## hexagonal BaAlBO₃F₂ [P-62c, #190], lanthanum incorporated on the barium sublattice (La_Ba)
HSE06 results
remark: further charges may be stable
(+/−) charge transition level above the VBM: 7.16 eV
(+/−) charge transition level below the CBM: 1.15 eV
(−/3−) charge transition level above the VBM: 7.87 eV
(−/3−) charge transition level below the CBM: 0.43 eV

## trigonal MgSr₂BaSi₂O₈ [P-3m1, #164], lithium incorporated on the strontium sublattice (Li_Sr)
HSE06 results
remark: further charges may be stable
(0/−) charge transition level above the VBM: 0.65 eV
(0/−) charge transition level below the CBM: 6.01 eV

## zinc blende InSb, carbon incorporated on the antimony sublattice (C_Sb)
r2SCAN+rVV10 with HSE06 band edges results
(0/−) charge transition level above the VBM: 0.02 eV
(0/−) charge transition level below the CBM: 0.35 eV

## monoclinic ZrO2 [P21/c], C on O's site next to Y on Zr's site
PBE0 results
remark: C_O–Y_Zr(+5) may not be converged
(5+/3+) charge transition level above the VBM: 2.90 eV